Ba24Ge7O36(CO4) (I-4m2) by DFT (r2SCAN) => density 6.01 g/cm³, energy above competing phases 15 meV/atom, cohesive energy 5.44 eV/atom